DFT results

transition-state theory on r2SCAN+rVV10 run on amorphous SiO2 surface bearing 4.1 OH groups per nm², (1,3-cyclohexadiene)(p-cymene)ruthenium adsorbed on a full inhibitor layer of (dimethylamino)trimethylsilane (bound by SiMe3(NMe2) + H* → SiC3H9* + C2H7N; 2.8 per nm²), less one molecule per cell,, 1.45 nm² surface unit cell (remark: not checked against measurements; one patch of a glass that a learned potential made; the slab has a lower form; with estimated vibrations) finished: Arrhenius activation energy of molecular desorption (250 °C) = 0.79 eV, log10 of the prefactor of molecular desorption in s⁻¹ (250 °C) = 18.9, log10 of the rate constant of molecular desorption in s⁻¹ (150 °C) = 9.5, log10 of the rate constant of molecular desorption in s⁻¹ (250 °C) = 11.3, log10 of the rate constant of molecular desorption in s⁻¹ (350 °C) = 12.5
transition-state theory on ωB97M-V//r2SCAN+rVV10 run on NH2/NH-terminated amorphous Si3N4 (4.3 NH2/nm², 4.3 NH/nm²), tetrakis(dimethylamido)hafnium adsorbed on a full inhibitor layer of butylamine (bound by BuNH2 → C4H11N*; 1.7 per nm²), less one molecule per cell,, 1.16 nm² surface unit cell (remark: not checked against measurements; one patch of a glass that a learned potential made; the slab has a lower form; with estimated vibrations) finished: Arrhenius activation energy of molecular desorption (250 °C) = 1.75 eV, log10 of the rate constant of molecular desorption in s⁻¹ (150 °C) = 3.0, log10 of the rate constant of molecular desorption in s⁻¹ (250 °C) = 6.9, log10 of the rate constant of molecular desorption in s⁻¹ (350 °C) = 9.6